Calculated properties

At the r2SCAN+rVV10 level, a free-standing (001) film of 6 cation layers cut from polar orthorhombic (Pca21) HfO2 (polar axis c, with 3 H2O taken up on each face per 26 Å² cell, faces named by its polarization as cut) (remark: not checked against measurements; the film left that phase as it relaxed, and what it became depends on the search) shows a surface excess energy per unit area relative to the parent crystal and gaseous H₂O at 0 K, averaged over both sides of -0.405 J m⁻² and a relative energy (references: bulk monoclinic P21/c and free H₂O, 0 K) of -65.5 meV per cation.
At the one-shot HSE06 on r2SCAN+rVV10 orbitals and geometries level, a free-standing (001) slab of polar orthorhombic (Pca21) Hf₀.₅Zr₀.₅O₂ with 6 cation layers (polar axis c, Hf and Zr in alternate planes, with 2 × (OH⁻ added on the positive face and H⁺ added on the negative face) per 26 Å² cell, faces named by its polarization as cut) (remark: not checked against measurements; the film left that phase as it relaxed, and what it became depends on the search) shows a surface excess energy per unit area relative to the parent crystal and gaseous H₂O at 0 K, averaged over both sides of 0.216 J m⁻² and a relative energy (references: bulk monoclinic P21/c and free H₂O, 0 K) of 126.1 meV per cation.
According to LDA on r2SCAN+rVV10 geometries, a free-standing (011) slab of polar orthorhombic (Pca21) ZrO₂ with 7 cation layers (bulk P ∥ c, clean slab) (remark: not checked against measurements; includes the effect of the field from its faces' net charge; it may have no barrier to the lower form; only metastable) has a slab energy in excess of the bulk crystal divided by the total area of both surfaces of 1.834 J m⁻² and an E − E(bulk monoclinic P21/c) of 658.9 meV per cation.